DFT results

crystal & space group & case & theory & remark & calculated band gap [eV] & lab value \\
\hline
chalcopyrite copper indium telluride & - & -0.75% biaxial strain in the (100) plane & DFT-PBEsol & doubtful: the gap is so narrow that the bands may be crossed or inverted & 0.05 & unstrained CuInTe2 (chalcopyrite, I-42d): band gap = 0.95 eV (298 K) \\
Cu2InGaO4 & P2/m & -3% uniaxial strain along [100] & GW (G0W0@PBEsol) & - & 1.84 & - \\